Computed values

Compound & Symmetry & System & Method & Surface energy [J m-2] \\
\hline
BiAl(BO3)2 & C2 & (22-1) face & r2SCAN+rVV10 & 1.04 \\
Zr2Ta3Ge4 & Pnma & (111) face & DFT-r2SCAN & 1.83 \\